[PBEsol+D3(BJ)] CuIn2AsTe2 (space group I-4m2): calculated HOMO-LUMO energy gap ΔEHL = 0.000 eV
[OFR2] RuPt (space group R-3m), neutral vacancy on the Ru sublattice, 32-atom host supercell: DOS within ~0.4 eV of EF = 1.307 states/eV per atom
[DFT-r2SCAN] La2NiSn4 (space group Amm2), (110) surface, 8.0 Å thick: mean distance to the closest neighbouring atom = 2.787 Å, z_max − z_min of the slab's atomic positions = 6.547 Å, shortest interatomic distance d_min = 2.456 Å
[PET-OMat-S (machine-learned potential)] Ba2Cu2SSe2 (space group C2/m), substitutional Mg impurity at the Cu site, sublattice concentration 1/8: substitution energy E_sub = -1.03 eV